Calculated properties

## process H2O2 + SiH2(OH)(SiH2OH) → H2O + SiH2(OH)(OSiH2OH) in the aqueous phase, undissociated molecules at 1 mol/L in pure water, no explicit solvent
PBE0-D3(BJ)/SMD//B3LYP-D4 results
remark: checked against only a few measurements
free energy of reaction ΔGr (T = 25 °C): -543.8 kJ/mol

## aqueous reaction H2SO4 + Al(OH)2(NHAl(OH)2(H2O))(H2O) → S(O)2(OH)(OAl(OH)2(H2O)) + Al(OH)2(NH2)(H2O), undissociated molecules at 1 mol/L in pure water, no explicit solvent
PBE0-D3(BJ)/SMD//B3LYP-D4 results
remark: checked against only a few measurements
free energy of reaction ΔGr (T = 25 °C): -85.0 kJ/mol